Q: What does r²SCAN+rVV10 give for the band of the torsion of NH2 bonded to Hf (mixed with the bend of OH bonded to Hf and Si; one mode per cell) at the reacting site after the step O-HfBr3* + NH3 → O-HfBr2(NH2)* + HBr (earlier: HfBr4 binds at O-H and loses Br as HBr) on Q³ α-cristobalite SiO2(101) surface (4.9 SiOH nm⁻²) (slab model with a cell area of 1.6 nm²) (remark: not checked against measurements; the product may have lower forms; less sure, as it couples to atoms that were held)?
A: The infrared intensity (per cell, field normal to the surface) is 0.0 km/mol.